Computed values

At the r2SCAN level, an H atom (neighbours Zn at 1.66 Å (which has 3 O), Zn at 1.77 Å (3 O); nearest O at 2.65 and 2.78 Å) at an O vacancy holding two H (charge 0; as two H on metals; the missing O was bonded to 4 Zn; nearest metals Zn at 1.9 Å, Zn at 2.0 Å, Zn at 2.1 Å, Zn at 2.1 Å and Zn at 3.7 Å) in In-Ga-Zn oxide (amorphous, 1:1:4 metal atomic ratio) (remark: such values missed their lab check, which had only other elements; a learned potential made the glass; includes a lasting rearrangement of the glass) shows a quadrupole coupling C_Q of ²H of 0.051 MHz and a field-gradient asymmetry η of 0.47. At the LAK on r²SCAN geometries level, an H atom (neighbours In at 1.86 Å (which has 5 O), In at 2.27 Å (5 O); nearest O at 2.73 and 2.73 Å) at an O vacancy holding one H (charge +1; as H on metal; the missing O was bonded to 3 In and 1 Ga; nearest metals Ga at 2.1 Å, In at 2.2 Å, In at 2.3 Å, In at 2.6 Å and Zn at 3.6 Å) in In-Ga-Zn oxide (amorphous, 3:2:1 metal atomic ratio) (remark: such values missed their lab check, which had only other elements; a learned potential made the glass) shows a quadrupole coupling C_Q of ²H of 0.036 MHz and a field-gradient asymmetry η of 0.26. According to r2SCAN, an H atom (neighbours Zn at 1.65 Å (which has 3 O), In at 1.83 Å (4 O); nearest O at 2.75 and 2.96 Å) at an O vacancy holding one H (charge +1; as H on metal; the missing O was bonded to 2 In and 2 Zn; nearest metals Zn at 1.7 Å, In at 2.3 Å, Zn at 2.4 Å, In at 2.8 Å and Zn at 4.3 Å) in low-density a-InGaZnO₄ (ρ = 5.24 g/cm³) (remark: such values missed their lab check, which had only other elements; a learned potential made the glass; includes a lasting rearrangement of the glass) has a quadrupole coupling C_Q of ²H of 0.073 MHz and a field-gradient asymmetry η of 0.26. At the LAK on r²SCAN geometries level, an H atom (neighbours Zn at 1.63 Å (which has 3 O), Zn at 1.78 Å (2 O); nearest O at 2.78 and 2.92 Å) at an O vacancy holding one H (charge -1; as H on metal; the missing O was bonded to 4 Zn; nearest metals Zn at 1.8 Å, Zn at 1.9 Å, Zn at 2.2 Å, Zn at 2.8 Å and Zn at 3.4 Å) in non-crystalline In-Zn oxide of metal composition In:Zn = 1:5 (remark: such values missed their lab check, which had only other elements; a learned potential made the glass; it may ionize in a larger cell; metals trap two of the electrons, and in HSE06 such forms are almost never as stable as charge +1) shows a quadrupole coupling C_Q of ²H of 0.068 MHz and a field-gradient asymmetry η of 0.26. At the r2SCAN level, an H atom (neighbours Ga at 1.60 Å (which has 3 O), In at 2.26 Å (4 O); nearest O at 2.54 and 2.56 Å; H at 1.98 Å) at an O vacancy holding two H (charge +2; as one H on metal and a hydroxyl; the missing O was bonded to 2 In and 1 Ga; nearest metals Ga at 1.8 Å, In at 2.2 Å, In at 2.4 Å, Ga at 3.4 Å and Zn at 3.5 Å) in In-Ga-Zn oxide (amorphous, 3:1:2 metal atomic ratio) (remark: such values missed their lab check, which had only other elements; a learned potential made the glass) shows a quadrupole coupling C_Q of ²H of 0.069 MHz and a field-gradient asymmetry η of 0.18. According to LAK on r²SCAN geometries, an H atom (neighbours Ga at 1.78 Å (which has 4 O), In at 1.84 Å (5 O); nearest O at 2.47 and 2.48 Å) at an O vacancy holding one H (charge -1; as H on metal; the missing O was bonded to 1 In and 2 Ga; nearest metals Zn at 1.7 Å, In at 1.8 Å, In at 2.3 Å, In at 2.4 Å and Ga at 3.5 Å) in In-Ga-Zn oxide (amorphous, 4:1:1 metal atomic ratio) (remark: such values missed their lab check, which had only other elements; a learned potential made the glass; metals trap two of the electrons, and in HSE06 such forms are almost never as stable as charge +1) has a quadrupole coupling C_Q of ²H of 0.073 MHz and a field-gradient asymmetry η of 0.15. At the LAK on r²SCAN geometries level, an H atom (neighbours In at 1.79 Å (which has 5 O), In at 2.13 Å (3 O), In at 2.30 Å (6 O); nearest O at 2.56 and 2.64 Å) at an O vacancy holding one H (charge -1; as H on metal; the missing O was bonded to 3 In; nearest metals In at 1.7 Å, In at 2.1 Å, In at 2.3 Å, Ga at 3.0 Å and Zn at 3.1 Å) in amorphous In-Ga-Zn oxide (In:Ga:Zn = 4:2:3) (remark: such values missed their lab check, which had only other elements; a learned potential made the glass; it may ionize in a larger cell; metals trap two of the electrons, and in HSE06 such forms are almost never as stable as charge +1) shows a quadrupole coupling C_Q of ²H of 0.058 MHz and a field-gradient asymmetry η of 0.34. According to HSE06 on r²SCAN geometries, an H atom (of a hydroxyl; nearest O at 1.014 and 1.52 Å; its O has Zn at 1.98 Å (which has 4 O), In at 2.16 Å (5 O), Zn at 2.33 Å (4 O)) at an O vacancy holding two H (charge +2; as one H on metal and a hydroxyl; the missing O was bonded to 1 In and 2 Zn; nearest metals Zn at 1.9 Å, In at 2.2 Å, Zn at 2.4 Å, In at 3.1 Å and Zn at 3.6 Å) in In-Ga-Zn oxide (amorphous, 2:1:3 metal atomic ratio) (remark: such values missed their lab check, which had only other elements; a learned potential made the glass) has a quadrupole coupling C_Q of ²H of 0.155 MHz and a field-gradient asymmetry η of 0.09. At the r2SCAN level, an H atom (neighbours Ga at 1.55 Å (which has 3 O), Zn at 1.97 Å (4 O); nearest O at 2.44 and 2.79 Å) at an O vacancy holding one H (charge -1; as H on metal; the missing O was bonded to 2 Ga and 1 Zn; nearest metals Ga at 1.6 Å, Zn at 2.0 Å, In at 3.0 Å, Zn at 3.2 Å and Zn at 3.4 Å) in In-Ga-Zn oxide (amorphous, 1:1:2 metal atomic ratio) (remark: such values missed their lab check, which had only other elements; a learned potential made the glass; it may ionize in a larger cell; metals trap two of the electrons, and in HSE06 such forms are almost never as stable as charge +1; includes a lasting rearrangement of the glass) shows a quadrupole coupling C_Q of ²H of 0.080 MHz and a field-gradient asymmetry η of 0.11. At the LAK on r²SCAN geometries level, an H atom (of a hydroxyl; nearest O at 1.008 and 1.60 Å; its O has In at 2.13 Å (which has 6 O), In at 2.25 Å (6 O), In at 2.34 Å (6 O)) at interstitial H (charge +1; as a hydroxyl; nearest metals Zn at 2.2 Å, In at 2.6 Å, In at 2.7 Å, In at 2.8 Å and In at 2.9 Å) in In-Ga-Zn oxide (amorphous, 10:1:1 metal atomic ratio) (remark: such values missed their lab check, which had only other elements; a learned potential made the glass) shows a quadrupole coupling C_Q of ²H of 0.168 MHz and a field-gradient asymmetry η of 0.09. At the r2SCAN level, an H atom (neighbours In at 1.74 Å (which has 4 O); nearest O at 2.55 and 2.84 Å) at an O vacancy holding one H (charge -1; as H on metal; the missing O was bonded to 2 In and 1 Ga; nearest metals Ga at 1.5 Å, In at 1.7 Å, In at 2.3 Å, Ga at 3.8 Å and In at 3.9 Å) in In-Ga-Zn oxide (amorphous, 2:1:1 metal atomic ratio) (remark: such values missed their lab check, which had only other elements; a learned potential made the glass; metals trap two of the electrons, and in HSE06 such forms are almost never as stable as charge +1) shows a quadrupole coupling C_Q of ²H of 0.057 MHz and a field-gradient asymmetry η of 0.10. According to r2SCAN, an H atom (neighbours Zn at 1.61 Å (which has 3 O), In at 2.11 Å (5 O); nearest O at 2.42 and 2.65 Å) at interstitial H (charge -1; as H on metal; nearest metals Zn at 1.6 Å, In at 2.1 Å, Ga at 2.7 Å, In at 2.8 Å and In at 3.3 Å) in In-Ga-Zn oxide (amorphous, 2:2:1 metal atomic ratio) (remark: such values missed their lab check, which had only other elements; a learned potential made the glass; usually not the lowest form at this charge; includes a lasting rearrangement of the glass) has a quadrupole coupling C_Q of ²H of 0.059 MHz and a field-gradient asymmetry η of 0.29. According to r2SCAN, an H atom (neighbours Zn at 1.68 Å (which has 3 O), In at 1.98 Å (5 O); nearest O at 2.44 and 2.72 Å) at interstitial H (charge -1; as H on metal; nearest metals Zn at 1.7 Å, In at 2.0 Å, In at 2.6 Å, Zn at 3.0 Å and Ga at 3.1 Å) in amorphous In-Ga-Zn oxide (In:Ga:Zn = 1:2:1) (remark: such values missed their lab check, which had only other elements; a learned potential made the glass; usually not the lowest form at this charge) has a quadrupole coupling C_Q of ²H of 0.044 MHz and a field-gradient asymmetry η of 0.61. According to HSE06 on r²SCAN geometries, an H atom (neighbours Ga at 1.60 Å (which has 3 O), In at 1.97 Å (5 O); nearest O at 2.50 and 2.60 Å) at an O vacancy holding one H (charge +1; as H on metal; the missing O was bonded to 1 In and 2 Ga; nearest metals Ga at 1.8 Å, In at 2.0 Å, Ga at 2.7 Å, Ga at 3.0 Å and In at 3.2 Å) in amorphous In-Ga oxide (In:Ga = 1:1) (remark: such values missed their lab check, which had only other elements; a learned potential made the glass) has a quadrupole coupling C_Q of ²H of 0.079 MHz and a field-gradient asymmetry η of 0.27. At the r2SCAN level, an H atom (neighbours Ga at 1.67 Å (which has 3 O), Ga at 1.72 Å (3 O); nearest O at 2.69 and 2.78 Å) at an O vacancy holding one H (charge +1; as H on metal; the missing O was bonded to 2 Ga and 1 Zn; nearest metals Ga at 2.0 Å, Ga at 2.0 Å, Zn at 2.9 Å, Ga at 3.2 Å and Ga at 3.3 Å) in In-Ga-Zn oxide (amorphous, 1:3:2 metal atomic ratio) (remark: such values missed their lab check, which had only other elements; a learned potential made the glass) shows a quadrupole coupling C_Q of ²H of 0.062 MHz and a field-gradient asymmetry η of 0.60. According to LAK on r²SCAN geometries, an H atom (of a hydroxyl; nearest O at 0.973 and 1.95 Å; its O has Zn at 1.93 Å (which has 4 O), Zn at 2.00 Å (4 O)) at interstitial H (charge -1; as a hydroxyl; nearest metals Zn at 2.5 Å, Zn at 2.7 Å, Zn at 2.8 Å, Ga at 2.9 Å and Ga at 3.0 Å) in non-crystalline Ga-Zn oxide of metal composition Ga:Zn = 1:2 (remark: such values missed their lab check, which had only other elements; a learned potential made the glass; it may ionize in a larger cell; metals trap two of the electrons, and in HSE06 such forms are almost never as stable as charge +1) has a quadrupole coupling C_Q of ²H of 0.267 MHz and a field-gradient asymmetry η of 0.08. According to HSE06 on r²SCAN geometries, an H atom (neighbours In at 1.85 Å (which has 4 O), Zn at 1.87 Å (4 O); nearest O at 2.67 and 2.73 Å) at an O vacancy holding one H (charge -1; as H on metal; the missing O was bonded to 1 In, 1 Ga and 2 Zn; nearest metals Zn at 2.0 Å, In at 2.1 Å, Zn at 2.3 Å, Ga at 2.4 Å and Zn at 2.9 Å) in In-Ga-Zn oxide (amorphous, 5:1:6 metal atomic ratio) (remark: such values missed their lab check, which had only other elements; a learned potential made the glass; it may ionize in a larger cell; metals trap two of the electrons, and in HSE06 such forms are almost never as stable as charge +1) has a quadrupole coupling C_Q of ²H of 0.037 MHz and a field-gradient asymmetry η of 0.76. At the r2SCAN level, an H atom (neighbours In at 1.83 Å (which has 4 O), In at 2.06 Å (5 O), In at 2.10 Å (4 O); nearest O at 2.42 and 2.56 Å; H at 2.29 Å) at an O vacancy holding two H (charge 0; as two H on metals; the missing O was bonded to 3 In; nearest metals In at 2.0 Å, In at 2.1 Å, In at 2.3 Å, In at 2.8 Å and In at 3.3 Å) in non-crystalline In-Zn oxide of metal composition In:Zn = 5:1 (remark: such values missed their lab check, which had only other elements; a learned potential made the glass; the sign means little, as η is near 1) shows a quadrupole coupling C_Q of ²H of 0.045 MHz and a field-gradient asymmetry η of 0.95. At the LAK on r²SCAN geometries level, an H atom (of a hydroxyl; nearest O at 1.000 and 1.71 Å; its O has In at 2.14 Å (which has 5 O), In at 2.20 Å (6 O), In at 2.60 Å (5 O)) at an O vacancy holding two H (charge +2; as one H on metal and a hydroxyl; the missing O was bonded to 3 In and 1 Zn; nearest metals In at 2.1 Å, In at 2.1 Å, In at 2.6 Å, Zn at 2.7 Å and In at 3.6 Å) in In-Ga-Zn oxide (amorphous, 5:1:3 metal atomic ratio) (remark: such values missed their lab check, which had only other elements; a learned potential made the glass; includes a lasting rearrangement of the glass) shows a quadrupole coupling C_Q of ²H of 0.194 MHz and a field-gradient asymmetry η of 0.01.